First-principles data

compound	space group	case	functional	remark	result
C2H9N4O4P	Cc	-	r2SCAN+rVV10	doubtful	directionally averaged hole effective mass (harmonic mean) 5.029 mₑ
rhombohedral HgIn4P4Se	R3m	on the lattice of HgIn4P4S	EV93	-	directionally averaged hole effective mass (harmonic mean) 0.234 mₑ
monoclinic C8H2Cl4O4	C2/m	-	LDA	-	directionally averaged hole effective mass (harmonic mean) 3.983 mₑ
rhombohedral I2KTl	R-3m	at 6 GPa	PBEsol	-	directionally averaged hole effective mass (harmonic mean) 0.529 mₑ
cubic MnS4Y2	Fd-3m	+2% uniaxial strain along [001]	PBEsol	-	directionally averaged hole effective mass (harmonic mean) 0.423 mₑ; max. atomic spin moment m_s 4.229 μ_B; MAE per atom (> 0 for easy axis) -0.001 meV atom⁻¹; uniaxial magnetocrystalline anisotropy constant K_u (positive for easy axis) -0.004 MJ/m³; element-resolved orbital moment for the most magnetic element 0.003 μ_B; energy relative to the unstrained structure 1.553 meV atom⁻¹
CsRbCu4Cl4I2	Pm	-	PBEsol	doubtful	directionally averaged hole effective mass (harmonic mean) 2.410 mₑ
Hg3Bi2S2Cl8	C2/m	-	rev-vdW-DF2+U	doubtful	directionally averaged hole effective mass (harmonic mean) 1.625 mₑ
Mg2Al2S3Te2	P-3m1	-	r2SCAN+D3(BJ)	-	directionally averaged hole effective mass (harmonic mean) 0.366 mₑ
tetragonal CaO6Ta2	P4/mmm	-	PBEsol	doubtful	directionally averaged hole effective mass (harmonic mean) 1.452 mₑ
C8H4N2O2	P21/c	-	r2SCAN+D3(BJ)	-	directionally averaged hole effective mass (harmonic mean) 2.457 mₑ
Al4SnSiTe2	I-4	-	mBJ	doubtful	directionally averaged hole effective mass (harmonic mean) 0.289 mₑ
r-BN	R3m	at 4.5 GPa	optB88-vdW	doubtful	directionally averaged hole effective mass (harmonic mean) 0.916 mₑ